Simulation summary

Co substituting for Fe in V4FeGe3 (C2/c) (1 in 4) was studied in DFT (r2SCAN) (remark: doubtful: the cells may be in different spin or electronic states, so their differences needn't come from the stated change), where its substitution energy equals 0.04 eV.
A N dopant on a C site (next to 2 Hf, 3 Ta and 1 V) in VTa$_4$HfC$_4$ (P2/m, #10) (substituted fraction x = 1/16) was studied in DFT (PBEsol), where its substitution energy equals -1.34 eV.
Within PET-OMat-S (machine-learned potential), a Se dopant on a S site (site 3 of 3) in Ag$_2$SiS$_3$ (P2$_1$/c, #14) (substituted fraction x = 1/12) is found to have a substitution energy of 0.22 eV.
Within DFT (r2SCAN), a Sn dopant on a Sb site in Al$_2$GaP$_2$Sb (Imm2, #44) (substituted fraction x = 1/5) is found to have a substitution energy of 1.27 eV.